DFT results

Crystal  Space group  Functional  ⟨d⟩ from the Hg site to its 6 NNs [Å]
PbHgSn2SeS3  Cm  DFT (PBEsol)  2.891
Mg₂SnHgSe₄  C2/m  DFT (r2SCAN)  2.928